Calculations on Cl2 Cu2 I1 Rb1 (P2₁/m) with r2SCAN+rVV10 yield a VB1–VB2 splitting of 0.04 eV. Calculations on Bi2 Cl1 I1 O2 (P4mm) with r2SCAN+rVV10 yield a VB1–VB2 splitting of 0.52 eV.